Computed values

r2SCAN run on CoPt2 in Pnma, orthorhombic finished: electric field gradient Vzz at Co = -4.46 ×10²¹ V/m², Co quadrupolar asymmetry parameter ηQ = 0.07, magnitude of CQ(Co) = 45.3 MHz, frequency of the uppermost Co NQR line = 9.70 MHz